r²SCAN gives tetragonal Sn3Sr2 (P4/mbm, #127) a mean Bader charge (Sr) of 1.35 e and a mean Bader charge (Sn) of -0.90 e.